1. NbSe$_2$IBr (space group P$\bar{1}$, triclinic): rVV10 lowest zone-center optical phonon frequency (negative if imaginary) 52.88 1/cm
2. BaPtAu$_4$ (space group Cmmm, orthorhombic): HISS lowest zone-center optical phonon frequency (negative if imaginary) 43.10 1/cm
3. Cd2Mg2SeS3 (space group C2): r2SCAN lowest zone-center optical phonon frequency (negative if imaginary) 63.16 1/cm
4. RbBrF2 (space group R-3m), -2.25% biaxial strain in the (0001) plane: vdW-DF3-opt1 lowest zone-center optical phonon frequency (negative if imaginary) 79.95 1/cm
5. CrNiO$_3$ (space group R$\bar{3}$, rhombohedral): CHGNet 0.3.0 (machine-learned potential) lowest zone-center optical phonon frequency (negative if imaginary) 154.0 1/cm
6. KNaAu$_2$Se$_2$ (space group Amm2, orthorhombic): HSE06 lowest zone-center optical phonon frequency (negative if imaginary) 26.14 1/cm
7. stannite Cu$_2$HgGeS$_4$ (space group I$\bar{4}$2m, tetragonal): MACE-MPA-0+D3(BJ) (machine-learned potential) lowest zone-center optical phonon frequency (negative if imaginary) 35.39 1/cm
8. Zn$_4$S$_2$SeTe (space group Pm, monoclinic), +1.6% uniaxial deformation along [100]: r2SCAN lowest zone-center optical phonon frequency (negative if imaginary) 50.97 1/cm, ε$_∞$ (isotropic average) 6.270, isotropically averaged refractive index n(λ → ∞) 2.504
9. BaPb$_2$SnTe$_4$ (space group P2/m, monoclinic): SevenNet-l3i5 (machine-learned potential) lowest zone-center optical phonon frequency (negative if imaginary) -42.96 1/cm
10. TiNBr (space group R$\bar{3}$m, rhombohedral), -1% uniaxial deformation along [11$\bar{2}$0]: MACE-MPA-0+D3(BJ) (machine-learned potential) lowest zone-center optical phonon frequency (negative if imaginary) 67.87 1/cm
11. MgTi$_2$B$_6$ (space group P6/mmm, hexagonal): HSE06 lowest zone-center optical phonon frequency (negative if imaginary) 300.2 1/cm
12. In$_2$Ga$_3$N$_2$As$_3$ (space group Imm2, orthorhombic): MACE-MPA-0 (machine-learned potential) (remark: doubtful: it relaxed to a cell whose proportions differ from the given one's by over 8%) lowest zone-center optical phonon frequency (negative if imaginary) 36.88 1/cm
13. LuPt$_2$Al$_3$ (space group P6/mmm, hexagonal): r2SCAN lowest zone-center optical phonon frequency (negative if imaginary) 94.76 1/cm, phonon-induced electrical resistivity parallel to the basal plane at 300 K 35.58 μΩ cm, ρ$_{ph}$(300 K) along c 15.76 μΩ cm, electron-phonon coupling strength λ 0.840, mean free path of electrons at 300 K 7.863 nm
14. MgZn$_2$SeTe$_2$ (space group Imm2, orthorhombic), [100]–[010] shear strain: +2.25%: r2SCAN lowest zone-center optical phonon frequency (negative if imaginary) 57.25 1/cm, ε$_∞$ (isotropic average) 6.384, isotropically averaged refractive index n(λ → ∞) 2.527
15. CaRhSn (space group P4/nmm, tetragonal): r2SCAN lowest zone-center optical phonon frequency (negative if imaginary) 93.44 1/cm
16. MnCo$_2$Sn (space group Fm$\bar{3}$m, cubic): PET-OMat-S (machine-learned potential) lowest zone-center optical phonon frequency (negative if imaginary) 203.5 1/cm